{"compound": "V4MoAl", "space_group": "P4/mmm", "system": "at 2 GPa", "method": "DFT-PBEsol", "calculated band gap [eV]": 0.00}
{"compound": "ordered Cd0.5Zn0.5S", "space_group": "R3m", "system": "shear strain of +3% between the [0001] and [11-20] directions", "method": "DFT (r2SCAN)", "calculated smallest direct gap [eV]": 1.774}
{"compound": "ordered Sc0.2Ga0.8N", "space_group": "I-4m2", "method": "DFT-PBEsol", "lowest optical phonon at the zone centre (negative if imaginary) [cm⁻¹]": 101.3}
{"compound": "Zr6IrPd", "space_group": "I4/mmm", "method": "WC", "calculated band gap [eV]": 0.00}